DFT results

compound & system & theory & remark & overall activation energy for the domain wall to cross the defect, easier direction [eV] & overall migration barrier of the domain wall past the defect in the harder direction [eV] \\
\hline
polar orthorhombic Pca2₁ Hf0.5Zr0.5O2 with Gd on an Hf site paired with a vacant O site at the 180° domain wall on (100) & with the tetragonal pattern reversed and the polar layers in register, cations ordered in planes that alternate along c, charge +1, defect at (0, 0, 0) and (0.25, -0.25, 0.25) of the non-polar parent's cell, 3-fold O site, one defect per 51 Å² of wall, wall moving with oxygen crossing the cation plane & PBEsol on r2SCAN+rVV10 geometries & not checked against measurements; the wall slides freely from some places; a well on the path isn't counted; uncorrected for its images' field, which can attract the wall & 1.362 & 1.383 \\
Sr_Hf at the head-to-tail 90° (011) DW in o-HfO2 (Pca21) & a twin that exchanges b and c, by the operation (a,c,b), charge -2, defect at (0, 0, 0) of the non-polar parent's cell, one defect per 74 Å² of wall, wall moving with oxygen staying in its cation tetrahedron & HSE06 on r2SCAN+rVV10 geometries & not checked against measurements; the periodic cell distorts the wall's potential step; the wall slides freely from some places; uncorrected for its images' field, which can attract the wall & 0.398 & 0.587 \\